formula, symmetry, case, method, remark, result
ClF adsorbate on a hydroxylated α-Al2O3(0001) surface with a bridging OH coverage of 15.3 per nm², -, "coverage 0.73 per nm², intact", r2SCAN+rVV10, -, "Bader charge on the adsorbate (net, positive for electron loss) -0.22 e; adsorption-induced vacuum level shift 0.88 eV"
asymmetric 35.4° grain boundary (1 -4 1)/(-11 -4 5) (Σ27) in CsCl-type IrAl, -, -, RPBE, not checked against measurements, GB energy 1.38 J m-2
bare monoclinic ZrO2(-111) substrate, -, "ordered monolayer of the thiol C18H38S (R-SH → RS* + H*, R = octadecyl, H* on a surface anion), 2.25 molecules per nm², 1 per cell", optB88-vdW on rev-vdW-DF2 geometries, not checked against measurements, "ΔE_rxn per molecule (vs uncoated surface + gas, negative if favourable) -3.49 eV"
gas-phase EI fragmentation SeOF + e⁻ → [SeF]⁺ + O + 2e⁻, -, -, r2SCAN-D4//ωB97X-D3(BJ), not checked against measurements, reaction threshold energy from thermochemistry at 0 K 14.35 eV
gas-phase reaction ZrCl(OH)3 → ZrCl(OH)2 + OH, -, -, ωB97M(2)//PBE0-D3(BJ), not checked against measurements, bond strength as the dissociation enthalpy at T = 298 K 521.4 kJ mol⁻¹
the reaction MoH2Cp2* + O* → MoH2(cyclo[CCHCHCHCH])(Cp)* + OH* on Mo(321), -, -, harmonic transition-state theory on RPBE//rev-vdW-DF2, a much lower path may exist, "log10 of the forward rate coefficient in s⁻¹ per surface site at 200 °C, for unit coverages of the reactants -5.2; log10 of the forward rate coefficient in s⁻¹ per surface site at 300 °C, for unit coverages of the reactants -2.0; log10 of the forward rate coefficient in s⁻¹ per surface site at 400 °C, for unit coverages of the reactants 0.2; log10 kb (s⁻¹ per site, unit coverages) at 300 °C -4.0"
gas-phase dissociative ionization e⁻ + ZnCl2(PMe3) → ZnCl(PMe3) + Cl⁺ + 2 e⁻, -, -, B2GP-PLYP-D3(BJ)//ωB97X-D3(BJ), not checked against measurements, reaction threshold energy from thermochemistry at 0 K 17.53 eV
alpha-Ga2O3, -, "H interstitial, in the growth that favours it most, with chemical potentials relative to the elements of -0.71 eV for H", r2SCAN with HSE06 band edges, not checked against measurements, E_form at the VBM (q = +1) -1.82 eV; E_form at the VBM (q = -1) 7.79 eV; formation energy (EF = Eg/2) 0.50 eV
wurtzite AlN with Zn on 8.33% of the cation sites and Hf on 8.33% of the cation sites, -, "(0001) film at -2% biaxial strain, one quasi-random Al40Zn4Hf4N48 cell, single domain", r2SCAN+rVV10, not checked against measurements, "e33 1.40 C m⁻²; e31 -0.78 C m⁻²; e15 -0.46 C m⁻²; e31,f -1.23 C m⁻²"
gaseous Nb(NtBu)Br3, -, name: tribromo(tert-butylimido)niobium, ωB97M-V//ωB97X-D3(BJ), -, N 2p AO contribution to the ionized MO (vertical ionization) 40 %; Br 4p AO contribution to the ionized MO (vertical ionization) 34 %; Nb 4d AO contribution to the ionized MO (vertical ionization) 11 %; C 2p AO contribution to the ionized MO (vertical ionization) 11 %; RMS radius of the vertically ionized orbital 2.2 angstrom
IrCp(CO)₂-based thermal ALD of Ir on the Ir(111) substrate with N2O as the reactant gas, -, "doses: 10 Pa for 2 s then 100 Pa for 10 s, with 5 s purges", a mean-field microkinetic model on RPBE//rev-vdW-DF2 (worse than guessing on published processes), "this model missed its lab check; the precursor already loosens a ligand as it lands; the model has no sink for the precursor's carbon, so any that stays limits growth; self-limited growth, with solid C favoured", net Ir loading per cycle at T = 400 °C 3.5 atoms/nm²
gas-phase reaction BiCl2 → BiCl + Cl, -, -, a collision-limit estimate on CCSD(T)//PBE0-D3(BJ), not checked against measurements; spin-orbit coupling is treated only roughly, upper bound on log10(k∞/s⁻¹) at 200 °C -12.2; upper bound on log10(k∞/s⁻¹) at 300 °C -7.4; upper bound on log10(k∞/s⁻¹) at 400 °C -4.1
neutral As atom interacting with a neutral Xe atom in vacuum, -, "lowest electronic state found, classical scattering by the repulsive part of the potential, by centre-of-mass energy", scalar-relativistic PBE0, not checked against measurements, momentum-transfer cross section at 100 eV 5.23 Å²; momentum-transfer cross section at 300 eV 3.19 Å²; momentum-transfer cross section at 1000 eV 1.75 Å²; momentum-transfer cross section at 3000 eV 0.911 Å²
GaN, -, "Li at the Ga position adjacent to Sn at the Ga position, charge 0, C1 symmetry, local vibrational mode: the 4th highest of 5, in a phonon gap", r2SCAN meta-GGA, "its lab check passed, but had no case like this", Δω_harm (⁷Li → ⁶Li at the defect) 8.1 cm-1; harmonic ¹⁴N → ¹⁵N isotope shift for an N atom 1.99 Å from the defect Li atom -3.2 cm-1
quartz (SiO2), "P3221, no. 154", "N at the O position adjacent to a H interstitial, charge +1, spin 1/2, about C1 symmetry, nucleus: O with 2 Si at 1.58 to 1.62 Å, 2.77 Å from the atom with the most spin", HSE06 hybrid DFT, -, ¹⁷O principal hyperfine coupling constant (smallest in magnitude) 3.81 MHz; ¹⁷O HFC principal value Aii (second largest in magnitude) 3.87 MHz; ¹⁷O HFC principal value Aii (greatest in magnitude) -8.20 MHz; core spin-polarisation contribution to A_iso(¹⁷O) 3.11 MHz
AlCl3 adsorption on chlorinated rutile-phase TiO2(110) (2.6 Cl_t and 2.6 Cl_br per nm²), -, "coverage 0.87 per nm², intact", RPBE-D3//r2SCAN+rVV10, "not checked against measurements; depends on the slab's thickness; counts from the monomer, though the vapour can be largely dimers", Ead (negative values indicate attraction to the surface) -1.37 eV
gas-phase fragmentation of the IrF2⁻ anion to IrF⁻ and atomic fluorine, -, -, ωB97M-V//ωB97X-D3(BJ), not checked against measurements, reaction energy for dissociation at 0 K 5.81 eV
amorphous InGaZnO_x (In/Ga/Zn molar ratio 1/1/4), -, "O atom (bonded to 1 In and 3 Zn; 3.63 Å from the defect) at an O vacancy holding one H (charge -1; as H on metal; the missing O was bonded to 1 Ga and 2 Zn; nearest metals Ga at 1.9 Å, Zn at 2.0 Å, Zn at 2.5 Å, Zn at 3.5 Å and Zn at 3.6 Å)", r2SCAN meta-GGA, "such values missed their lab check; a learned potential made the glass; metals trap two of the electrons, and in HSE06 such forms are almost never as stable as charge +1; includes a lasting rearrangement of the glass", ¹⁷O quadrupole coupling constant (C_Q) -3.44 MHz; electric-field-gradient (EFG) asymmetry η 0.53
Nb, Im-3m, "free-standing 1.32 nm diameter [100] nanowire, 25 atoms per repeat", PBEsol on rescaled r2SCAN geometries, functionals differ widely on its moments, density of states at the Fermi level 1.60 states/(eV atom)
layer of surface-bound SiCl on (010)-oriented NiSi with nickel–silicon termination (unit cell with b < a < c), -, 1.16 nm² cell, r2SCAN+rVV10//rev-vdW-DF2, not checked against measurements, "average formation energy per adsorbate at a coverage of 0.9 nm⁻², relative to gas-phase SiH4, HCl and H2 -1.92 eV; average formation energy per adsorbate at a coverage of 6.9 nm⁻², relative to gas-phase SiH4, HCl and H2 -2.03 eV; average formation energy per adsorbate at a coverage of 7.8 nm⁻², relative to gas-phase SiH4, HCl and H2 -1.83 eV; average formation energy per adsorbate at a coverage of 8.7 nm⁻², relative to gas-phase SiH4, HCl and H2 -1.64 eV"
polar orthorhombic (Pca21) Hf0.5Zr0.5O2 with Sc on 6.25% of the cation sites and compensating vacancies on 1.56% of the O sites, -, "(001) film at 0% biaxial strain, one quasi-random Hf15Zr15Sc2O63 cell, uniform polarization reversal with oxygen crossing the cation planes, through Pbcm", r2SCAN meta-GGA, not checked against measurements, "ferroelectric switching barrier 162.4 meV per formula unit; ΔE(reversed − initial), same dopant site occupancy 2.5 meV per formula unit; half of the polarisation reversal 2P_s along the c-axis 67.9 μC/cm2"
Ti-substituted Hf0.5Zr0.5O2 with the tetragonal P42/nmc structure and an Ti cation fraction of 12.5%, -, "stress-free, one quasi-random Hf14Zr14Ti4O64 cell", r2SCAN+rVV10, "the tetragonal cell is distorted, and is tetragonal only on average", average Z*_Born(Ti) 5.27 e; average Z*_Born(Hf) 5.33 e; average Z*_Born(Zr) 5.41 e; average Z*_Born(O) -2.68 e
S substituting for Ru at the Σ5 (210)[001] symmetric tilt grain boundary in CsCl-type RuAl, -, "most stable site, one solute atom per 1.19 nm²", r2SCAN meta-GGA, -, solute-to-nearest-Ru distance for the S solute 2.29 angstrom; solute-to-nearest-Al distance for the S solute 2.53 angstrom; Bader partial charge of the S impurity atom -0.75 e; Voronoi cell volume of the S solute 14.0 Å³
individual W atom on the (0001) surface of Ti, -, unreacted with the surface, RPBE, the same calculation in r2SCAN+rVV10 missed its lab check; the slab's magnetism may be an artefact, "adatom adsorption energy vs. free atom, sign chosen so that positive means bound 5.40 eV"